Calculated properties

At the r²SCAN level, Sr₂MgPt₂ (Immm) shows a real part of the dielectric constant at a wavelength of 633 nm of -2.9 and an imaginary dielectric function ε2(633 nm) of 9.8.